DFT results

Formula & Space group & Case & Functional & Remark & Result \\
\hline
BaSrPdZn & R3m, rhombohedral & - & rev-vdW-DF2 & doubtful & average Fermi velocity 3.148 10⁵ m/s \\
ZrIrAuIn & F-43m, cubic & - & DFT-HSE06 & - & calculated band gap 0.0 eV \\
ScClI2 & C2/m & - & vdW-DF3-opt1 & - & formation enthalpy -1.9 eV/atom \\
SrAl2S4 & I422 & - & mTASK & - & average electron effective mass 0.57 m_e \\
LuNbGe4 & Amm2, orthorhombic & - & r2SCAN+SOC & - & average DOS within approximately ±0.2 eV of the Fermi level 0.218 states/eV per atom \\
Ca3AsF3 & P21/m, monoclinic & - & DFT-HSE06 & - & average volume per atom 22 A^3/atom \\
AgCdAsS4 & I-4 & on the lattice of AgZnAsS4 & DFT-PBEsol & - & calculated direct band gap 1.349 eV \\
LuInSe2 & R3m, rhombohedral & +1% biaxial strain parallel to (0001) & DFT-r2SCAN & - & lowest optical-branch frequency at the BZ center (negative for an imaginary mode) 37.15 1/cm \\